transition-state theory on r2SCAN+rVV10 (no better than guessing on published processes) gives the initial uptake of tricarbonyl(trimethylenemethane)ruthenium after the inhibitor 3-hexyne (100 Pa; a layer with a one-molecule gap in each cell wherever it stays) on clean (0001) surface of ruthenium versus AlN(0001) with 3/4 ML of NH2 and 1/4 ML of NH3 bound atop the surface Al atoms (precursor supplied at 10 Pa) (remark: this method missed its lab check on sticking probabilities; first steps on ideal surfaces, not a film's selectivity; this approach missed its lab check on selectivity; uptake on AlN may be too low; uptake on Ru(0001) is rough) a log10 of the uptake rate on Ru(0001) over that on AlN (150 °C) of 7.4, a log10 of the uptake rate on Ru(0001) over that on AlN (250 °C) of 5.8 and a log10 of the uptake rate on Ru(0001) over that on AlN (350 °C) of 4.7.